Simulation summary

* MgRh₅ (space group P6̄2m): N12 calculated energy gap 0.00 eV
* CsRbThSnS₄ (space group P2/m): GGA-PBEsol calculated energy gap 1.31 eV
* Al₃PAs₂ (space group Pmm2), on the lattice of Ga3PAs2: r2SCAN+D3(BJ) calculated min. direct gap 1.718 eV
* Sn₃PbSi₂ (space group Imm2): r²SCAN longest Pb bond length in the first coordination shell 2.855 Å
* AgCdScSe₃ (space group Cm): r²SCAN m_e* 0.30 m_0
* CrRh₄ (space group I4/m), +0.5% uniaxial strain along [100]: r2SCAN+rVV10 net magnetic moment μ 0.34 μB per atom
* TiRhCuSi₂ (space group I4̄m2), on the lattice of ZrRhCuSi2: BEEF-vdW electronic density of states near the Fermi level (within about 0.2 eV) 0.598 states/eV per atom
* MgYAu₂Cd₂ (space group P3̄m1): HSE calculated energy gap 0.00 eV